compound	space group	system	method	remark	principal ⁷³Ge hyperfine value (smallest in size) [MHz]	principal ⁷³Ge hyperfine value (middle in size) [MHz]	principal ⁷³Ge hyperfine value (largest in size) [MHz]
alpha-quartz GeO2	P3121, #152	aluminum–aluminum complex (Al_{Ge}–Al_{Ge}), charge -1, spin 1/2, about C1 symmetry, nucleus: Ge with 4 O at 1.71 to 1.76 Å, 3.97 Å from the atom with the most spin	HSE06	the isotropic part lacks core polarization	1.12	1.32	1.39